DFT results

crystal	symmetry	case	theory	remark	formation energy [eV]
Hf4Se8Te2Zr	-	neutral antisite Zr on the Hf sublattice (ZrHf) (site 2 of 4) in a sheet, 30-atom cell, chemical potentials of the pure elements	DFT-PBEsol	-	-0.06
LuNbN2	P63/mmc	neutral Nb vacancy, 32-atom cell, from the pure elements	DFT-PBEsol	-	5.55
HfSSe3Sn	-	neutral Se monovacancy (VSe) (site 3 of 3) in a sheet, 24-atom cell, chemical potentials of the pure elements	hybrid DFT (HSE06)	-	1.08
HfPt8	I4/mmm	neutral Pt vacancy (next to 1 Hf and 11 Pt), 27-atom cell, Pt-rich	DFT-PBEsol	-	1.69
Pt4SSe5Te2	Pm, No. 6	neutral Pt monovacancy (VPt) (next to 1 S, 3 Se and 2 Te), 24-atom cell, chemical potentials of the pure elements	optB88-vdW	doubtful: it includes the strain energy of another functional's geometry	2.10
NbWGe2Si2	P4mm	neutral Si vacancy (next to 1 Ge, 1 Nb, 4 Si and 4 W), 24-atom cell, from the pure elements	DFT (r2SCAN)	-	2.97
Au6Si	P4/mmm	neutral N interstitial, 28-atom cell, Si-rich	hybrid DFT (HSE06)	doubtful: it includes the strain energy of another functional's geometry	2.59
Y5SiSe4	I4/m	neutral Se interstitial, 30-atom cell, from the pure elements	PET-OMAD-S (machine-learned potential)	-	2.11
Al6NbV	P4/mmm, No. 123	neutral Al monovacancy (v_Al) (next to 8 Al, 2 Nb and 2 V), 32-atom cell, chemical potentials of the pure elements	SCAN+rVV10	doubtful: it includes the strain energy of another functional's geometry	2.89
AgPtSr4	P4/mmm, No. 123	neutral interstitial Pt (Pt_i), 24-atom cell, chemical potentials of the pure elements	DFT-PBEsol	-	-1.74
Au3GeSn4Sr2	P-4m2, No. 115	neutral antisite Ge on the Au sublattice (GeAu) (5-fold site), 30-atom cell, chemical potentials of the pure elements	DFT (r2SCAN)	-	1.35
Al8PdTi2	P4/mmm, No. 123	neutral Al monovacancy (VAl) (site 1 of 3), 44-atom cell, chemical potentials of the pure elements	SevenNet-l3i5 (machine-learned potential)	-	1.43
AuBr4K2	P4/mmm, No. 123	neutral Br monovacancy (VBr), 28-atom cell, chemical potentials of the pure elements	DFT-PBEsol	-	1.19
Fe3Sn4	C2/m, No. 12	neutral Sn monovacancy (VSn) (site 1 of 2), 28-atom host supercell, Fe-rich regime	PET-OMat-S (machine-learned potential)	-	1.98
Cs3RbCd2Pb2	Pm	neutral Cs vacancy (site 3 of 3), 32-atom cell, from the pure elements	r2SCAN+rVV10	-	1.32
CdMgO6Sn4	Cm, No. 8	neutral Sn monovacancy (VSn) (site 4 of 4), 36-atom cell, chemical potentials of the pure elements	rVV10	-	2.58